Computed values

Y3NpSb4 in Pm-3m was studied in LDA, where its DOS near EF (about ±0.4 eV) equals 1.160 states/eV per atom, its spin polarisation of the electronic states near the Fermi level equals 85.51 % and its maximum local spin moment equals 3.688 μ_B.
A (0001) slab of TaRh3 in P63/mmc (d_slab = 4.4 Å) was studied in HISS, where its WF equals 4.81 eV.